Computed values

1. gaseous WH2Cl, name: chlorodihydridotungsten: ωB97M-V//ωB97X-D3(BJ) E(cation//cation) − E(cation//neutral) -0.19 eV, ΔE$_{relax}$ (anion, neutral geometry → anion geometry) -0.44 eV
2. gaseous WBr6, name: tungsten hexabromide: ωB97M-V//ωB97X-D3(BJ) energy change on relaxation and rearrangement of the cation after vertical ionization -1.49 eV, ΔE$_{relax}$ (anion, neutral geometry → anion geometry) -0.17 eV
3. gaseous HfFCl2, name: dichlorofluorohafnium: ωB97M-V//ωB97X-D3(BJ) E(cation//cation) − E(cation//neutral) -0.27 eV, ΔE$_{relax}$ (anion, neutral geometry → anion geometry) -0.05 eV
4. gaseous OsOF3, name: trifluorooxoosmium: ωB97M-V//ωB97X-D3(BJ) E(cation//cation) − E(cation//neutral) -0.87 eV, ΔE$_{relax}$ (anion, neutral geometry → anion geometry) -0.41 eV